K8SnSb4 in Fd-3m
functional: r2SCAN+rVV10
energy above hull: 0.0 meV/atom
cohesive energy: 2.28 eV/atom
density: 2.86 g/cm³
formation energy with spin-orbit coupling: -0.586 eV/atom

tetragonal MoPd9Ag2 in P4/mmm
functional: r2SCAN meta-GGA
mean Bader basin volume (Mo): 13.2 Å³
mean Bader basin volume (Pd): 15.5 Å³
mean Bader basin volume (Ag): 15.1 Å³